CuB4S5 (C2/m) | r2SCAN meta-GGA | D_calc: 2.98 g/cc | cohesive energy Ec: 4.73 eV per atom
strontium oxide (SrO₃) (#41) | r2SCAN meta-GGA | D_calc: 3.95 g/cc | energy above the lowest-energy combination of other phases: 71 meV atom⁻¹ | cohesive energy Ec: 4.09 eV per atom
calcium chromium ruthenium oxide (Ca₂CrRuO₆) (#14) | r²SCAN+U | D_calc: 4.95 g/cc | energy above the lowest-energy combination of other phases: -40 meV atom⁻¹
mercury zinc telluride (Hg₂ZnTe₃) (#119) | r2SCAN meta-GGA | D_calc: 7.13 g/cc | energy above the lowest-energy combination of other phases: 12 meV atom⁻¹ | cohesive energy Ec: 1.84 eV per atom
beryllium indium chloride (BeInCl₂) (#115) | r2SCAN meta-GGA | D_calc: 3.31 g/cc | energy above the lowest-energy combination of other phases: 101 meV atom⁻¹ | cohesive energy Ec: 3.34 eV per atom | total DOS at the Fermi energy: 0.17 per eV per atom
Ta-Nb-In compound Ta₂Nb₂In (#139) | r2SCAN meta-GGA | D_calc: 11.79 g/cc | energy above the lowest-energy combination of other phases: 27 meV atom⁻¹ | cohesive energy Ec: 6.23 eV per atom | total DOS at the Fermi energy: 0.71 per eV per atom
barium strontium germanide (BaSrGe) (#62) | r2SCAN meta-GGA | D_calc: 4.52 g/cc | energy above the lowest-energy combination of other phases: -15 meV atom⁻¹ | cohesive energy Ec: 3.23 eV per atom
Rb₂AgAsSe₄ (#70) | r²SCAN+rVV10 | D_calc: 4.44 g/cc | energy above the lowest-energy combination of other phases: 22 meV atom⁻¹ | cohesive energy Ec: 3.02 eV per atom
lanthanum manganese germanide (LaMn₂Ge₂) (#139) | r2SCAN meta-GGA | D_calc: 6.64 g/cc | energy above the lowest-energy combination of other phases: -130 meV atom⁻¹ | total DOS at the Fermi energy: 0.42 per eV per atom
titanium vanadium boride (TiV₃B₄) (#25) | DFT (PBEsol) | D_calc: 5.50 g/cc | energy above the lowest-energy combination of other phases: 7 meV atom⁻¹ | total DOS at the Fermi energy: 0.30 per eV per atom
cobalt sulfide (Co₉S₈) (#225) | r2SCAN meta-GGA | D_calc: 5.68 g/cc | cohesive energy Ec: 4.32 eV per atom | total DOS at the Fermi energy: 0.298 per eV per atom [expt.: density 5.22 g/cm³ (cobalt pentlandite, natural mineral, some Fe and Ni replacing Co), cohesive energy 4.23 eV per atom]
Mg₆Ti₃C₂O₇ (#164) | r2SCAN meta-GGA | D_calc: 4.09 g/cc | energy above the lowest-energy combination of other phases: 10 meV atom⁻¹ | cohesive energy Ec: 5.83 eV per atom | total DOS at the Fermi energy: 0.12 per eV per atom
HgMoAs₂Se₂ (#156) | r²SCAN+rVV10 | D_calc: 7.19 g/cc | energy above the lowest-energy combination of other phases: 43 meV atom⁻¹ | cohesive energy Ec: 3.38 eV per atom
CaMnB4 (Cmmm) | r2SCAN meta-GGA | D_calc: 3.96 g/cc | energy above the lowest-energy combination of other phases: 12 meV atom⁻¹ | cohesive energy Ec: 5.45 eV per atom | total DOS at the Fermi energy: 0.12 per eV per atom
Hg2Ge2AsP3 (C2) | r2SCAN meta-GGA | D_calc: 6.42 g/cc | energy above the lowest-energy combination of other phases: 22 meV atom⁻¹ | cohesive energy Ec: 2.72 eV per atom
Zr (#225), spin polarization neglected | r2SCAN meta-GGA | D_calc: 6.49 g/cc | cohesive energy Ec: 5.61 eV per atom | total DOS at the Fermi energy: 1.431 per eV per atom [expt.: Zr (P63/mmc): cohesive energy 6.31 eV per atom (sublimation energy); Zr (α, hcp, P63/mmc): density 6.5 g/cm³ (298 K)]
sodium magnesium cadmium phosphide (Na₂MgCdP₂) (#156) | r2SCAN meta-GGA | D_calc: 3.38 g/cc | energy above the lowest-energy combination of other phases: 71 meV atom⁻¹ | cohesive energy Ec: 2.49 eV per atom
Ba₃Lu₂Mg₂Zn₃O₁₁ (#216) | r2SCAN meta-GGA | D_calc: 6.46 g/cc | energy above the lowest-energy combination of other phases: 37 meV atom⁻¹ | cohesive energy Ec: 5.31 eV per atom
spinel CdAl₂S₄ | r2SCAN meta-GGA | D_calc: 3.58 g/cc | cohesive energy Ec: 4.01 eV per atom [expt.: density 3.65 g/cm³ (spinel, phase made at high pressure)]
scandium zirconium nitride (ScZr₂N₃) (#186) | r2SCAN meta-GGA | D_calc: 6.30 g/cc | energy above the lowest-energy combination of other phases: 5 meV atom⁻¹ | cohesive energy Ec: 7.00 eV per atom | total DOS at the Fermi energy: 0.13 per eV per atom
InGa3As4 (P-43m) | r2SCAN meta-GGA | D_calc: 5.36 g/cc | energy above the lowest-energy combination of other phases: 20 meV atom⁻¹ | cohesive energy Ec: 3.22 eV per atom
MgSnAsP (#24) | r2SCAN meta-GGA | D_calc: 3.93 g/cc | energy above the lowest-energy combination of other phases: 3 meV atom⁻¹ | cohesive energy Ec: 3.22 eV per atom
Tb-Cu-Al compound TbCu₂Al (#225) | r2SCAN meta-GGA | D_calc: 7.85 g/cc | energy above the lowest-energy combination of other phases: 39 meV atom⁻¹ | total DOS at the Fermi energy: 0.33 per eV per atom
CsHfZr₃As₂Te₄ (#6) | r2SCAN meta-GGA | D_calc: 6.02 g/cc | energy above the lowest-energy combination of other phases: -20 meV atom⁻¹ | cohesive energy Ec: 4.77 eV per atom | total DOS at the Fermi energy: 0.35 per eV per atom
MgZnTeSe (R3m) | r²SCAN+rVV10 | D_calc: 4.51 g/cc | energy above the lowest-energy combination of other phases: 38 meV atom⁻¹ | cohesive energy Ec: 3.14 eV per atom
Fe-Co-Ga compound Fe₂CoGa (#216) | OFR2 | D_calc: 8.81 g/cc | total DOS at the Fermi energy: 0.87 per eV per atom
K2NaTaSe2S2 (Fmm2) | r²SCAN+rVV10 | D_calc: 3.78 g/cc | cohesive energy Ec: 4.19 eV per atom
Os4Te3Se5 (R3) | r²SCAN+rVV10 | D_calc: 11.03 g/cc | energy above the lowest-energy combination of other phases: 35 meV atom⁻¹ | cohesive energy Ec: 4.82 eV per atom
Al2BiSb2 (P3m1) | r2SCAN meta-GGA | D_calc: 5.43 g/cc | energy above the lowest-energy combination of other phases: 25 meV atom⁻¹ | cohesive energy Ec: 3.10 eV per atom | total DOS at the Fermi energy: 0.10 per eV per atom
LaWB4 (Cmmm) | r2SCAN meta-GGA | D_calc: 8.73 g/cc | energy above the lowest-energy combination of other phases: 37 meV atom⁻¹ | cohesive energy Ec: 6.59 eV per atom | total DOS at the Fermi energy: 0.03 per eV per atom
Li₄B₃C₅ (#25) | DFT (PBEsol) | D_calc: 2.29 g/cc | energy above the lowest-energy combination of other phases: 19 meV atom⁻¹ | total DOS at the Fermi energy: 0.07 per eV per atom
Cu3Al4Si4 (Ibam) | r2SCAN meta-GGA | D_calc: 4.09 g/cc | energy above the lowest-energy combination of other phases: 194 meV atom⁻¹ | cohesive energy Ec: 4.02 eV per atom | total DOS at the Fermi energy: 0.26 per eV per atom